{"formula": "LiPb4MnTa5S11", "sg": "R3m", "xc": "r²SCAN", "spin-spiral energy gain over the lowest collinear state [meV per magnetic atom]": 35.4, "twist rate of the spin spiral [° per nm]": 355, "spin-spiral wavelength λ [Å]": 10, "deviation from collinearity of the nearest mutually rotated spins in the spin spiral [degrees]": 60}
{"formula": "Mg4VO5", "sg": "R-3m", "xc": "r2SCAN+U", "spin-spiral energy gain over the lowest collinear state [meV per magnetic atom]": 10.1, "twist rate of the spin spiral [° per nm]": 403, "spin-spiral wavelength λ [Å]": 9, "deviation from collinearity of the nearest mutually rotated spins in the spin spiral [degrees]": 60}
{"formula": "Fr2BiCu3F11", "sg": "Cm, no. 8", "xc": "r2SCAN+U", "spin-spiral energy gain over the lowest collinear state [meV per magnetic atom]": 0.0, "deviation from collinearity of the nearest mutually rotated spins in the spin spiral [degrees]": 0.00, "twist rate of the spin spiral [° per nm]": 0}
{"formula": "FeGa", "sg": "Pnma, no. 62", "xc": "r²SCAN", "spin-spiral energy gain over the lowest collinear state [meV per magnetic atom]": 0.0, "twist rate of the spin spiral [° per nm]": 0, "deviation from collinearity of the nearest mutually rotated spins in the spin spiral [degrees]": 0.00, "proportion of the spin-twist energy penalty cancelled by competing interactions [%]": 50}
{"formula": "CuMn3O4", "sg": "C2/m, no. 12", "xc": "r2SCAN+U", "spin-spiral energy gain over the lowest collinear state [meV per magnetic atom]": 5.5, "twist rate of the spin spiral [° per nm]": 482, "spin-spiral wavelength λ [Å]": 7, "deviation from collinearity of the nearest mutually rotated spins in the spin spiral [degrees]": 35}
{"formula": "Mn3SiO8", "sg": "C2/m, no. 12", "xc": "r2SCAN+U", "spin-spiral energy gain over the lowest collinear state [meV per magnetic atom]": 1.3, "twist rate of the spin spiral [° per nm]": 313, "spin-spiral wavelength λ [Å]": 12, "deviation from collinearity of the nearest mutually rotated spins in the spin spiral [degrees]": 88}
{"formula": "gadolinium orthoaluminate perovskite", "xc": "r²SCAN", "spin-spiral energy gain over the lowest collinear state [meV per magnetic atom]": 0.0, "deviation from collinearity of the nearest mutually rotated spins in the spin spiral [degrees]": 0.00, "twist rate of the spin spiral [° per nm]": 0}
{"formula": "Mn3Fe4Pd", "sg": "Fmmm, no. 69", "xc": "r²SCAN", "spin-spiral energy gain over the lowest collinear state [meV per magnetic atom]": 0.0, "twist rate of the spin spiral [° per nm]": 0, "deviation from collinearity of the nearest mutually rotated spins in the spin spiral [degrees]": 0.00}
{"formula": "Mg2FeO3", "sg": "P2_1/m, no. 11", "xc": "r2SCAN+U", "spin-spiral energy gain over the lowest collinear state [meV per magnetic atom]": 0.0, "twist rate of the spin spiral [° per nm]": 0, "deviation from collinearity of the nearest mutually rotated spins in the spin spiral [degrees]": 0.00, "proportion of the spin-twist energy penalty cancelled by competing interactions [%]": 5}
{"formula": "Fe2Si2O7", "sg": "Aea2", "xc": "r2SCAN+U", "spin-spiral energy gain over the lowest collinear state [meV per magnetic atom]": 7.5, "deviation from collinearity of the nearest mutually rotated spins in the spin spiral [degrees]": 85}
{"formula": "Ba4FeNbO8", "sg": "P21/c", "xc": "r2SCAN+U", "spin-spiral energy gain over the lowest collinear state [meV per magnetic atom]": 0.0, "deviation from collinearity of the nearest mutually rotated spins in the spin spiral [degrees]": 0.00, "twist rate of the spin spiral [° per nm]": 0}
{"formula": "Ba6Ni5O15", "sg": "R32, no. 155", "xc": "r2SCAN+U", "spin-spiral energy gain over the lowest collinear state [meV per magnetic atom]": 0.0, "deviation from collinearity of the nearest mutually rotated spins in the spin spiral [degrees]": 0.00, "twist rate of the spin spiral [° per nm]": 0}
{"formula": "CaMnBeP2", "sg": "P4/nmm, no. 129", "xc": "r²SCAN", "spin-spiral energy gain over the lowest collinear state [meV per magnetic atom]": 5.1, "spin-spiral wavelength λ [Å]": 20, "deviation from collinearity of the nearest mutually rotated spins in the spin spiral [degrees]": 48, "twist rate of the spin spiral [° per nm]": 180}
{"formula": "Na6Mn2GaO3F7", "sg": "P3m1, no. 156", "xc": "r2SCAN+U", "spin-spiral energy gain over the lowest collinear state [meV per magnetic atom]": 8.8, "twist rate of the spin spiral [° per nm]": 724, "spin-spiral wavelength λ [Å]": 5, "deviation from collinearity of the nearest mutually rotated spins in the spin spiral [degrees]": 60}
{"formula": "Li2WTcO6", "sg": "R3, no. 146", "xc": "r2SCAN+U", "spin-spiral energy gain over the lowest collinear state [meV per magnetic atom]": 0.0, "twist rate of the spin spiral [° per nm]": 0, "deviation from collinearity of the nearest mutually rotated spins in the spin spiral [degrees]": 0.00, "proportion of the spin-twist energy penalty cancelled by competing interactions [%]": 35}
{"formula": "La2Ni2O5", "sg": "C2/c, no. 15", "xc": "r2SCAN+U", "spin-spiral energy gain over the lowest collinear state [meV per magnetic atom]": 0.0, "proportion of the spin-twist energy penalty cancelled by competing interactions [%]": 0.00, "deviation from collinearity of the nearest mutually rotated spins in the spin spiral [degrees]": 0.00, "twist rate of the spin spiral [° per nm]": 0}